First-principles data

gas-phase silylation reaction NbF5 + Si2Cl6 → Nb(SiCl3)F4 + SiCl3F; transition-state theory with Eckart tunneling on PBE0-D3(BJ)//ωB97X-D3(BJ) (remark: not checked against measurements); log10 of the rate constant in cm³ molecule⁻¹ s⁻¹ (100 °C, high-pressure limit) -33.6; log10 of the rate constant in cm³ molecule⁻¹ s⁻¹ (200 °C, high-pressure limit) -29.7; log10 of the rate constant in cm³ molecule⁻¹ s⁻¹ (300 °C, high-pressure limit) -27.2; log10 of the rate constant in cm³ molecule⁻¹ s⁻¹ (400 °C, high-pressure limit) -25.3
CH2CO on Co(0001); RPBE//rev-vdW-DF2 (remark: the same calculation in rev-vdW-DF2 missed its lab check); adsorption energy (negative if bound) -0.37 eV; formation energy (against CH4(g), H2O(g) and H2(g)) 3.58 eV
amorphous InGaZnO4 (cooled at 3 K/ps), O atom (bonded to 4 In at 2.15 to 2.35 Å), defect-free, quenched sample 5; r²SCAN (remark: such values missed their lab check; a learned potential made the glass); quadrupole coupling C_Q of ¹⁷O 2.99 MHz; field-gradient asymmetry η 0.35
gas-phase dissociative electron attachment e⁻ + Ir(OMe)3 → Ir(OMe)2⁻ + OCH3; r²SCAN-D4//ωB97X-D3(BJ) (remark: not checked against measurements); thermochemical threshold energy at 0 K 1.25 eV
unsupported 3-cation-layer (111) slab cleaved from ferroelectric o-ZrO2 (Pca21), 4 adsorbed H2O per face in a 46 Å² cell, negative face given 1 H⁺ taken from the positive face, polar direction c; r²SCAN+rVV10 (remark: not checked against measurements); change from the bulk in the spacing between cation layers 1 and 2 (counted from the polarization's positive face) -0.6 %; change from the bulk in the spacing between cation layers 2 and 3 (counted from the polarization's positive face) -0.4 %
gas-phase reaction TaCl4(NHEt) → TaHCl4 + HN=CHMe; r²SCAN-D4//PBE0-D3(BJ) (remark: not checked against measurements); reaction enthalpy at 298 K 205.1 kJ/mol
Mo [Im-3m], tungsten on the molybdenum sublattice at the γus configuration for (112) slip by 1/2[11-1]; PBEsol on r²SCAN geometries (remark: not checked against measurements); segregation energy (on the site nearest the fault plane, negative if bound) 0.083 eV; segregation energy (on the lowest site near the fault, negative if bound) 0.021 eV
SiClI3 adsorbed on C49 TiSi2(021) with Si termination (a < c < b setting); optB88-vdW//rev-vdW-DF2 (remark: the same calculation in rev-vdW-DF2 missed its lab check on binding energies; some starts fell apart, so it may be short-lived); harmonic free energy of adsorption at 10 Pa (200 °C) 0.63 eV; harmonic free energy of adsorption at 10 Pa (300 °C) 0.90 eV; harmonic free energy of adsorption at 10 Pa (400 °C) 1.16 eV
sodium ad-atom on a single freestanding sheet of 2H-phase WSe2; dielectric-dependent range-separated hybrid r²SCAN (remark: a charge is only barely stable); most stable charge with Fermi level in mid gap 1 e; highest stable charge 1 e; lowest stable charge -1 e
P21/c HfO2, coherent with the (011) plane of the polar phase at +3% biaxial strain, in its own most stable orientation; r²SCAN (remark: not checked against measurements); shortest edge of the pseudocubic cell 4.903 Å; middle edge of the pseudocubic cell 5.057 Å; longest edge of the pseudocubic cell 5.404 Å
gaseous SiHCl2Br, name: bromodichlorosilane; ωB97M-V//ωB97X-D3(BJ) (remark: not checked against measurements); adiabatic electron affinity 0.64 eV; anion vertical detachment energy 2.67 eV
LiCa2Si3 [Pnnm], crystal structure from r2SCAN, cell edges c, a, b in order of increasing length; PBEsol + Boltzmann transport with a constant mean free path (remark: the same calculation in r2SCAN missed its lab check; so anisotropic that a polycrystal's value can lie far from the mean; numerically unsure, as it hardly conducts in one direction); ordinary weak-field Hall coefficient at 295 K (negative if electron-like) (field along a) 0.444 ×10⁻¹⁰ m³/C; ordinary weak-field Hall coefficient at 295 K (negative if electron-like) (field along b) 12.7 ×10⁻¹⁰ m³/C; ordinary weak-field Hall coefficient at 295 K (negative if electron-like) (field along c) 12.5 ×10⁻¹⁰ m³/C; ordinary weak-field Hall coefficient at 295 K (negative if electron-like) (averaged over directions) 8.56 ×10⁻¹⁰ m³/C
B2 ScPd; TASK (remark: not checked against measurements); product ρλ of resistivity and mean free path (constant mean free path) 7.86 ×10⁻¹⁶ Ω m²
non-crystalline SiO2, one HCl molecule, bottleneck of one cell, ring = 9 Si + 9 O, d(bottleneck center–nearest atom) = 2.05 Å in the unperturbed host, guest–host d_min = 1.70 Å for H···O; r²SCAN+rVV10 (remark: a learned potential made the glass); length of the hop over the barrier 5.9 Å; largest net move of an atom of the glass in the hop over the barrier 0.5 Å; barrier of that single hop from its shallower side (at coarser settings) 1.38 eV; barrier of that single hop from its deeper side (at coarser settings) 1.69 eV
dissociative ionization of gas-phase HfOCl by electron impact to give HfO⁺ + Cl + 2e⁻; B2GP-PLYP-D3(BJ)//ωB97X-D3(BJ) (remark: not checked against measurements); thermochemical threshold energy at 0 K 12.04 eV
SiH3(NiPr2) on an initially clean (111) surface of CoSi2, topmost layers Si-Co-Si, coverage 0.91 per nm², reacted: split into SiC6H16N (on Co and Si) and H (on Co and Si), 1 Si-H bond opened; vdW-DF2 (remark: not checked against measurements; other products may be lower); reactive adsorption energy from the gas (negative if exothermic) -0.61 eV